Calculations on Li₃TaSe₂Te₂ in Cc with DFT (r2SCAN) (remark: doubtful) yield a conduction-band effective mass of 1.38 m_e.